First-principles data

Task: estimate the r2SCAN+rVV10 result for the coincidence interface of Si-terminated CoSi2(111) with two sheets of graphene (cell matching 3:7, misorientation 10.9°, strain on graphene 0.1%/0.1%) (remark: not checked against measurements; an idealized interface).
Answer: work of cleaving inside the CoSi2, leaving its interfacial layer attached 3.67 J m-2

Task: estimate the PBE0-D3(BJ)//ωB97X-D3(BJ) result for gaseous RuOI2 (name: diiodooxoruthenium) (remark: not checked against measurements; a ground state's spin is unsure).
Answer: vertical ionization energy 8.75 eV, AIE 8.78 eV and adiabatic electron affinity 3.08 eV

Q: What does r2SCAN ΔSCF on r2SCAN+rVV10 geometries give for a C atom (in C2H5O; bonded to 2 H, O and C) of reacted Si(OEt)4 (split into C6H15O3Si (on W) and C2H5O (on W)) on clean W(110) (0.88 nm⁻² coverage) (remark: not checked against measurements; other products may be lower)?
A: The core-level C 1s binding-energy shift (relative to C bonded to 2 H, O and C in gaseous Si(OEt)4, after adding the adsorbate-free surface's work function) is -0.75 eV, the initial-state part of the C 1s shift (relative to C bonded to 2 H, O and C in gaseous Si(OEt)4, after adding the adsorbate-free surface's work function) is 1.46 eV and the final-state (screening) part of the C 1s shift (relative to C bonded to 2 H, O and C in gaseous Si(OEt)4, after adding the adsorbate-free surface's work function) is -2.21 eV.

Task: estimate the rev-vdW-DF2//r2SCAN+rVV10 result for bis(ethylcyclopentadienyl)ruthenium adsorbed on a full inhibitor layer of aniline (bound by aniline + OH* → C6H6N* + H2O; 4.2 per nm²), less one molecule per cell, on OH-covered Cu2O(100) (5.6 bridging OH per nm²), a model for native Cu oxide (simulation cell cross-section 1.43 nm²) (remark: not checked against measurements).
Answer: non-dissociative adsorption energy (negative if bound) -0.69 eV

Task: estimate the transition-state theory on r2SCAN+rVV10 result for the reaction Si2H6(g) → SiH3* + SiH3* (dissociative adsorption) at the two atoms of one dimer (bare Si and bare Si) on hydrogen-covered Si(001)-(2×1) surface, apart from the reaction site, with one arsenic atom directly underneath that site (periodic surface cell, 2.36 nm²) (remark: this method missed its lab check on barriers; a lower path may exist).
Answer: log rate (base 10, s⁻¹ per free site) with the gas at 1 Torr as the initial state, at 400 °C -4.4, log rate (base 10, s⁻¹ per free site) with the gas at 1 Torr as the initial state, at 600 °C -2.8, log rate (base 10, s⁻¹ per free site) with the gas at 1 Torr as the initial state, at 800 °C -1.7, log rate (base 10, s⁻¹ per free site) with the gas at 1 Torr as the initial state, at 1000 °C -0.9, log10 of the rate constant in s⁻¹ from the adsorbed state at 400 °C 3.3 and log10 of the rate constant in s⁻¹ from the adsorbed state at 600 °C 5.4

Q: What does r2SCAN + SOC give for RhLaSi (P213) (r²SCAN geometry)?
A: The Sharvin conductance per unit area through the (001) plane is 0.194 ×10¹⁵ S/m², the Sharvin conductance per unit area through the (110) plane is 0.196 ×10¹⁵ S/m² and the Sharvin conductance per unit area through the (111) plane is 0.201 ×10¹⁵ S/m².

Task: estimate the ωB97X-D3(BJ) result for gaseous GaHMe (name: hydrido(methyl)gallium).
Answer: distance between the central Ga atom and a coordinating H atom 1.598 Å, Ga–C separation 1.987 Å and carbon–gallium–hydrogen angle 119 degrees

Task: estimate the r²SCAN result for P21/c ZrO2 co-doped with 12.5% V on the cation sublattice and 6.25% N on the anion sublattice (zero stress, one Zr28V4O60N4 special quasirandom structure (SQS)) (remark: not checked against measurements).
Answer: average high-frequency dielectric constant ε_∞ 5.19

Q: What does LAK on r2SCAN geometries give for an In atom (bonded to 5 O; 2.65 Å from the defect) at interstitial H (charge -1; as a hydroxyl; nearest metals Ga at 2.4 Å, In at 2.7 Å, Ga at 2.7 Å, In at 2.9 Å and Ga at 3.2 Å) in amorphous InGaZnO4 (cooled at 3 K/ps) (remark: such values missed their lab check, which had only other elements; a learned potential made the glass; it may ionize in a larger cell; metals trap two of the electrons, and in HSE06 such forms are almost never as stable as charge +1)?
A: The ¹¹⁵In nuclear quadrupole coupling constant (C_Q) is 179 MHz.

Q: What does ωB97X-D3(BJ) give for the pre-reaction complex of the gas-phase ligand exchange Pt(CH3)2(CO)2 + AlCl3 → Pt(CH3)Cl(CO)2 + Al(CH3)Cl2 (2S+1 = 1)?
A: The entropy change from the isolated reactants at 298 K and 1 bar is -172.4 J/(mol K), the d(Pt–Al) of the additional bond between the reactants is 2.53 Å, the MBO of the extra Pt–Al bond between the two reactants is 0.54 and the overall charge on the first reactant's atoms by Hirshfeld (stockholder) partitioning is 0.36 e.

Q: What does harmonic transition-state theory on rev-vdW-DF2 give for the reaction Rh(C2H4)2(Cp)* → Rh(C2H4)(Cp)* + C2H4* on Rh(111) precovered with 1.9 (Cp) per nm² (cell cross-section 1.57 nm^2) (remark: this method missed its lab check on clean surfaces' barriers; only an estimate, as no saddle converged; may be too fast, as any rise to the separated fragments isn't counted)?
A: The log10 k_f(200 °C) in s⁻¹ is 3.7, the log10 k_f(300 °C) in s⁻¹ is 5.7 and the log10 k_f(400 °C) in s⁻¹ is 7.1.

Q: What does rev-vdW-DF2//r2SCAN+rVV10 give for the etch reaction YF3(s) + 2 Hhfac(g) → YF(hfac)2(g) + 2 HF(g) of crystalline YF3 (Pnma) (remark: only r2SCAN+rVV10 has a lab check's verdict)?
A: The net reaction energy per atom removed is 2.91 eV.

Q: What does HSE06-D3(BJ)//r2SCAN+rVV10 give for the reaction SiH2Cl* → SiH2* + Cl* (decomposition of an adsorbed fragment; the group's Cl moves to a surface Si atom that is three or more bonds from its site, and its Si atom bonds to a surface Ge atom that is two bonds from its site) at the two atoms of one dimer (Si-SiH2Cl and Si-Cl) on otherwise clean Si0.5Ge0.5(001)-(2×1) strained to the Si lattice constant (−2.0%) (periodic surface cell, 2.36 nm²) (remark: not checked against measurements; a state with two lone dangling bonds may have a lower, spin-polarized form; one random arrangement of the alloy; the reference surface relaxed to a lower form)?
A: The ΔE_rxn is -0.09 eV.

Task: estimate the r²SCAN result for a Zn atom (bonded to 4 O and 1 H; to 4 O without the defect; 2.23 Å from the defect) at interstitial H (charge -1; as H on metal; nearest metals Zn at 1.6 Å, Zn at 1.7 Å, Zn at 2.2 Å, Zn at 2.8 Å and Zn at 3.2 Å) in amorphous gallium zinc oxide with an atomic Ga:Zn ratio of 1:5 (remark: such values missed their lab check; a learned potential made the glass; usually not the lowest form at this charge; includes a lasting rearrangement of the glass).
Answer: nuclear quadrupole coupling constant C_Q of ⁶⁷Zn -25.0 MHz and η (EFG) 0.56

Task: estimate the BEEF-vdW on rescaled rev-vdW-DF2 geometries result for a single I_Si defect 4.1 Å beneath the Si-terminated NbSi2(10-12) surface (remark: the same calculation in rev-vdW-DF2 missed its lab check on pure metals).
Answer: reaction energy for substituting I for Si, consuming HI(g) and yielding ½ H2(g) and Si(s) 3.37 eV

Q: What does r2SCAN+rVV10//rev-vdW-DF2 give for Ir(CH2CHCH2)3 adsorbed on Si-terminated IrSi(011) (axes b < a < c) (remark: the same calculation in rev-vdW-DF2 missed its lab check)?
A: The adsorption energy E_ads (negative = bound) is -2.62 eV and the formation energy w.r.t. Ir(s) + CH4(g) + H2(g) is 9.20 eV.